Calculations on MnCoPdNi in Pmmm (-1% biaxial strain in the (001) plane) with LDA yield a magnetic moment of 1.23 μB/atom.

Calculations on Ta2As3 (tantalum arsenide) in C2/m with PBEsol yield a density of 10.53 g/cm³, a mean distance to the nearest neighbour of 2.567 Å, a lattice constant a of 13.65 Å, a lattice constant b of 3.311 Å, a lattice constant c of 9.929 Å and a β of the conventional cell of 124.4 °.